First-principles data

PBEsol run on Al4 B1 N4 Sb1 (R3m, No. 160), at 1 GPa finished: density of states within about 0.2 eV of the Fermi level = 0.115 states/eV per atom